## GaTe (gallium(II) telluride) (R3̄m), two-dimensional (2D) nanosheet, 1 layer
HSE06+D3 results
electron affinity χ: 3.52 eV